{"compound": "a-InGaO (In:Ga = 3:1)", "system": "Ga atom (bonded to 4 O; 3.80 Å from the defect) at an O vacancy holding one H (charge +1; as H on metal; the missing O was bonded to 2 In and 2 Ga; nearest metals Ga at 1.9 Å, In at 2.3 Å, Ga at 2.4 Å, In at 2.5 Å and Ga at 3.4 Å)", "method": "HSE06 on r2SCAN geometries", "remark": "such values missed their lab check; a learned potential made the glass; the structure isn't a minimum in HSE06; includes a lasting rearrangement of the glass", "C_Q(⁷¹Ga) [MHz]": -11.9}